Formula, Space group, Theory, E_form [eV/atom]
Mn4Rh3Pd2Hg3, Pmmm, r²SCAN, -0.3
ScGeTe₃, "R3̄, no. 148", vdW-DF3-opt2, -0.6
Ba2MgTeO6, Fm-3m, r²SCAN, -2.5
Sr₁₆Hf₁₅PoO₄₈, "P1̄, no. 2", r²SCAN0, -3.6